| Formula | Space group | Case | Method | PAW-sphere p spin population of the atom [electrons] |
|---|---|---|---|---|
| monoclinic HfO2 | P21/c, #14 | Lu–Cu complex (Lu_Hf–Cu_i), charge +1, spin 1/2, about C1 symmetry, nucleus: O with 1 Cu at 1.91 Å, 2 Hf at 2.11 to 2.18 Å and 1 Lu at 2.25 Å, 1.91 Å from the atom with the most spin | HSE06 | 0.077 |